monoclinic ZrO2 in P21/c, vacancy of Zr, charge -3, spin 1/2, about C1 symmetry, nucleus: Zr with 7 O at 2.04 to 2.29 Å, 2.06 Å from the atom with the most spin by r2SCAN on HSE06 geometries (remark: this charge is never the stable one; the sign means little, as η is near 1) → e²qQ/h (⁹¹Zr) 24.4 MHz
zircon (ZrSiO4), Si vacancy, charge -1, spin 1/2, about C1 symmetry, nucleus: Zr with 8 O at 1.98 to 2.39 Å, 3.21 Å from the atom with the most spin by r2SCAN on HSE06 geometries (remark: the state is in doubt) → e²qQ/h (⁹¹Zr) 27.4 MHz, Voronoi spin population of the atom -0.003 electrons
hafnium zirconate (HfZrO4) in Pc, monoclinic, C substituting for O, polar orthorhombic phase, Hf and Zr in alternate (001) planes, charge -1, spin 1/2, on the O site with 2 Hf and 2 Zr at a mean 2.19 Å, about C1 symmetry, nucleus: Zr with 6 O at 2.04 to 2.32 Å and 1 C at 2.19 Å, 2.19 Å from the atom with the most spin by DD-PBE0 on HSE06 geometries (remark: this charge is never the stable one) → e²qQ/h (⁹¹Zr) -19.8 MHz, Voronoi spin population of the atom 0.070 electrons